crystal	case	functional	remark	result
the reaction 2 NH* → NH2* + N* on Hf/N-terminated HfN(100)	-	harmonic transition-state theory on optB88-vdW//rev-vdW-DF2	the same calculation in rev-vdW-DF2 missed its lab check on barriers; the program warned about an electronic state; a lower minimum lies just before the saddle	log10 of the forward rate constant in s⁻¹ (200 °C, per site at unit coverages) 3.9; log10 of the forward rate constant in s⁻¹ (300 °C, per site at unit coverages) 5.3; log10 of the forward rate constant in s⁻¹ (400 °C, per site at unit coverages) 6.2
the reaction Rh(MeCp)* + O* → Rh(cyclo[C(CH2)CHCHCHCH])* + OH* on Rh(111)	-	harmonic transition-state theory on RPBE//rev-vdW-DF2	the barrier may be too low, as DFT didn't follow the whole path	log10 of the forward rate constant in s⁻¹ (200 °C, per site at unit coverages) 0.9; log10 of the forward rate constant in s⁻¹ (300 °C, per site at unit coverages) 2.9; log10 of the forward rate constant in s⁻¹ (400 °C, per site at unit coverages) 4.3; log10 of the backward rate constant in s⁻¹ (300 °C, per site at unit coverages) 11.5
CO2* dissociation to CO* + O* on CH/Ir(111) with 3.9 CH species/nm²	simulation cell of 1.03 nm² in the surface plane	harmonic transition-state theory on RPBE//rev-vdW-DF2	-	log10 of the forward rate constant in s⁻¹ (200 °C) -2.9; log10 of the forward rate constant in s⁻¹ (300 °C) -0.5; log10 of the forward rate constant in s⁻¹ (400 °C) 1.1; log10 of the backward rate constant in s⁻¹ (300 °C, per site at unit coverages) 2.8; log10 of the reaction probability per collision from the gas (300 °C, if the layer doesn't block it) -15.3
dissociation of adsorbed CH3NCHC(CH2)O into adsorbed CH3NCC(CH2)O and an adsorbed H atom on Ni-terminated δ-Ni2Si(100) (axes b < a < c)	-	harmonic transition-state theory on RPBE//rev-vdW-DF2	-	log10 of the forward rate constant in s⁻¹ (200 °C) 3.3; log10 of the forward rate constant in s⁻¹ (300 °C) 5.1; log10 of the forward rate constant in s⁻¹ (400 °C) 6.4; log10 of the backward rate constant in s⁻¹ (300 °C, per site at unit coverages) 9.6
reaction cyclo[CCCHCHCH]* → CHCHCHCC* on Mo/N-terminated β-Mo2N(001)	-	harmonic transition-state theory on rev-vdW-DF2	this method missed its lab check on barriers	log10 of the forward rate constant in s⁻¹ (200 °C) 0.4; log10 of the forward rate constant in s⁻¹ (300 °C) 2.7; log10 of the forward rate constant in s⁻¹ (400 °C) 4.3; log10 of the backward rate constant in s⁻¹ (300 °C) 2.1
the reaction SiI3CH3* → SiI2CH3* + I* on Si-terminated C49-TiSi2(021) (axes a < c < b)	-	harmonic transition-state theory on RPBE//rev-vdW-DF2	the reactant is unbound in this method, so this means little	log10 of the forward rate constant in s⁻¹ (200 °C) 9.4; log10 of the forward rate constant in s⁻¹ (300 °C) 10.0; log10 of the forward rate constant in s⁻¹ (400 °C) 10.3
CH3NCH2(ads) → CH3NCH(ads) + H(ads) on the Mo(110) surface	-	harmonic transition-state theory on optB88-vdW//rev-vdW-DF2	the same calculation in rev-vdW-DF2 missed its lab check on barriers	log10 of the forward rate constant in s⁻¹ (200 °C) 10.4; log10 of the forward rate constant in s⁻¹ (300 °C) 10.9; log10 of the forward rate constant in s⁻¹ (400 °C) 11.3; log10 of the backward rate constant in s⁻¹ (300 °C, per site at unit coverages) 4.5; log10 of the reaction probability per collision from the gas (300 °C) 0.0
CCCCC(a) → CCCC(a) + C(a), NiSi2(111), Si termination	-	harmonic transition-state theory on RPBE//rev-vdW-DF2	the surface itself rearranges	log10 of the forward rate constant in s⁻¹ (200 °C) -7.3; log10 of the forward rate constant in s⁻¹ (300 °C) -3.9; log10 of the forward rate constant in s⁻¹ (400 °C) -1.5; log10 of the backward rate constant in s⁻¹ (300 °C, per site at unit coverages) 7.2